When a Sn-on-Zn substitution (5-fold site) in CaZn2Al2 [P4/nmm] (25% Sn-doped) is calculated with r2SCAN, the a-axis length is 4.239 Å, the cell parameter along the c axis is 11.38 Å, the mean distance between the dopant and its 5 nearest neighbours is 2.794 Å and the volumetric strain based on volume per atom is 6.527 %.
When InGa4Al [C2/m] is calculated with PBEsol, the a-axis length is 6.863 Å, the unit-cell parameter b is 4.807 Å, the cell parameter along the c axis is 7.162 Å, the D_calc is 5.994 g/cm3, the average nearest-neighbor distance ⟨dNN⟩ is 2.685 Å and the angle β between the conventional lattice vectors a and c is 99.38 deg.
When HfTaSn2S8 [C2/m] is calculated with r²SCAN+D3(BJ), the a-axis length is 24.40 Å, the unit-cell parameter b is 3.569 Å and the cell parameter along the c axis is 6.201 Å.
We ran r2SCAN on alpha-Pt2Si and found that its a-axis length is 3.945 Å and its cell parameter along the c axis is 5.955 Å. In the lab, it shows a = 3.933, c = 5.91 Å (tetragonal).
When a Zn-on-In substitution in CaInCl3 [Cmcm] (1 of 6 replaced) is calculated with r²SCAN+rVV10, the a-axis length is 4.028 Å, the unit-cell parameter b is 13.23 Å, the cell parameter along the c axis is 10.32 Å and the volumetric strain based on volume per atom is -0.375 %.
When Sr2Au4GaAl3 [P-4m2] is calculated with r2SCAN, the a-axis length is 4.494 Å and the cell parameter along the c axis is 10.51 Å.
We ran PBEsol on a Co-on-Ga substitution in Cr2GaC MAX phase (1 of 8 replaced) and found that its a-axis length is 2.815 Å, its cell parameter along the c axis is 12.43 Å, its mean distance between the dopant and its 12 nearest neighbours is 2.706 Å and its volumetric strain based on volume per atom is -0.774 %.
We ran r2SCAN on HP-LaPdSn and found that its a-axis length is 7.696 Å, its cell parameter along the c axis is 4.218 Å, its D_calc is 8.382 g/cm3, its average nearest-neighbor distance ⟨dNN⟩ is 2.961 Å and its smallest interatomic separation is 2.835 Å.
We ran r2SCAN on Sr2Ca2Bi2S [I4/mmm] and found that its a-axis length is 5.226 Å, its cell parameter along the c axis is 17.43 Å, its D_calc is 4.921 g/cm3, its average nearest-neighbor distance ⟨dNN⟩ is 2.954 Å and its smallest interatomic separation is 2.613 Å.
When Ge9Si2C [P3m1] is calculated with r2SCAN, the a-axis length is 3.856 Å and the cell parameter along the c axis is 19.13 Å.
We ran rVV10 on Ta2CrS6 [C2/m] and found that its a-axis length is 15.48 Å, its unit-cell parameter b is 3.428 Å and its cell parameter along the c axis is 7.154 Å.
When a Ti-on-In substitution in PdIn [Pm-3m] (6.25% Ti-doped) is calculated with PBEsol, the a-axis length is 3.241 Å, the mean distance between the dopant and its 8 nearest neighbours is 2.714 Å and the volumetric strain based on volume per atom is -0.552 %.
When CuCoSnSe4 [Imma] is calculated with r2SCAN, the a-axis length is 7.393 Å, the unit-cell parameter b is 7.507 Å, the cell parameter along the c axis is 10.53 Å, the D_calc is 6.328 g/cm3, the average nearest-neighbor distance ⟨dNN⟩ is 2.459 Å and the average distance from Sn to its 6 nearest neighbors is 2.671 Å.
When a vanadium-on-Mo substitution in MoNiP [Pnma] (1 of 8 replaced) is calculated with PBEsol, the a-axis length is 5.751 Å, the unit-cell parameter b is 3.593 Å, the cell parameter along the c axis is 6.921 Å, the mean distance between the dopant and its 15 nearest neighbours is 2.734 Å and the volumetric strain based on volume per atom is -0.679 %.
When cubic GaSb is calculated with r2SCAN, the a-axis length is 6.134 Å, the D_calc is 5.510 g/cm3, the average nearest-neighbor distance ⟨dNN⟩ is 2.656 Å and the average distance from Sb to its 4 nearest neighbors is 2.656 Å. In experiments on it, a = 6.096 Å (300 K) and the density is 5.63 g/cm³ (zincblende, 300 K).
We ran r2SCAN on SrCaSi4 [P-3m1] and found that its a-axis length is 3.927 Å, its cell parameter along the c axis is 10.09 Å, its D_calc is 2.958 g/cm3, its average nearest-neighbor distance ⟨dNN⟩ is 2.639 Å and its smallest interatomic separation is 2.407 Å.
When SiSn [Fmmm] is calculated with r2SCAN, the a-axis length is 4.170 Å, the unit-cell parameter b is 9.960 Å and the cell parameter along the c axis is 10.98 Å.
When a Fe-on-Ni substitution in ZrNi4Cu [F-43m] (1 of 16 replaced) is calculated with r2SCAN, the a-axis length is 6.685 Å, the mean distance between the dopant and its 6 nearest neighbours is 2.333 Å and the volumetric strain based on volume per atom is 0.964 %.
When Ni substituting for Co (11-fold site) in CaCo6As4 [P-6m2] (1 in 18) is calculated with r2SCAN, the a-axis length is 6.771 Å, the cell parameter along the c axis is 3.611 Å, the mean distance between the dopant and its 11 nearest neighbours is 2.590 Å and the volumetric strain based on volume per atom is 0.254 %.
When Ta5TiC5Si [Cm] is calculated with r2SCAN, the a-axis length is 10.43 Å, the unit-cell parameter b is 3.101 Å, the cell parameter along the c axis is 10.20 Å and the angle β between the conventional lattice vectors a and c is 111.1 deg.
When SrGeOSe2 [P2_12_12_1] is calculated with HSE06, the a-axis length is 4.770 Å, the unit-cell parameter b is 8.379 Å and the cell parameter along the c axis is 12.73 Å.
When a La-on-Y substitution in YCuW2O8 [P2/c] (1 of 4 replaced) is calculated with r2SCAN, the a-axis length is 4.982 Å, the unit-cell parameter b is 5.966 Å, the cell parameter along the c axis is 10.97 Å, the mean distance between the dopant and its 6 nearest neighbours is 2.411 Å and the volumetric strain based on volume per atom is 1.964 %.
When Cd substituting for Ni in ilmenite NiTiO3 [R-3] (1 in 8) is calculated with HSE06 (remark: not the ground state), the a-axis length is 5.055 Å, the cell parameter along the c axis is 13.90 Å, the mean distance between the dopant and its 6 nearest neighbours is 2.243 Å and the volumetric strain based on volume per atom is 2.131 %.
When a Ti-on-Nb substitution in AuNbS3 [P2_1/m] (1 of 6 replaced) is calculated with r²SCAN+D3(BJ), the a-axis length is 7.456 Å, the unit-cell parameter b is 3.248 Å, the cell parameter along the c axis is 9.110 Å, the mean distance between the dopant and its 7 nearest neighbours is 2.479 Å and the volumetric strain based on volume per atom is -0.600 %.